Computed values

We ran r2SCAN meta-GGA on a Ga atom (bonded to 4 O; 3.60 Å from the defect) at an O vacancy (charge +2; the missing O was bonded to 2 In and 1 Zn; nearest metals In at 2.0 Å, In at 2.1 Å, Zn at 2.8 Å, Zn at 3.5 Å and Ga at 3.6 Å) in a-InGaZnO₄ (remark: such values missed their lab check; a learned potential made the glass; includes a lasting rearrangement of the glass; the sign means little, as η is near 1) and found that its ⁷¹Ga C_Q is 14.2 MHz and its EFG asymmetry parameter η is 0.92.